DFT results

Compound; Space group; Method; Result
Nb5WMo6; No. 71; r2SCAN; "average Bader volume of Nb 14.8 Å3; average Bader volume of W 18.0 Å3; average Bader volume of Mo 17.7 Å3"
ZnCo2O4; Fd-3m; r²SCAN+U; heat of formation -1.44 eV atom⁻¹
Ba3Hf2S7; Cmmm; r²SCAN+rVV10; "Ba 5p orbital occupancy per atom 6.0; band center ε_5p − E_VBM of occupied Ba states -12.77 eV; Hf 5d orbital occupancy per atom 2.8; S 3p orbital occupancy per atom 5.0; band center ε_3p − E_VBM of occupied S states -2.17 eV"
Ba4Ga3Ge; No. 25; r2SCAN; "modulus of rigidity 15.4 GPa; Young's modulus 38.2 GPa; Poisson's ratio 0.24; density 4.91 g cm⁻³; modulus of hydrostatic compression 23.7 GPa; universal anisotropy factor AU 0.83"